Calculated properties

Crystal; Symmetry; Method; Enthalpy of formation [eV/atom]
trigonal CdHg₂Te₃; P3̄m1; r2SCAN; -0.2
tetragonal Cu₃Ni₃Ru; I4mm; PBEsol; 0.1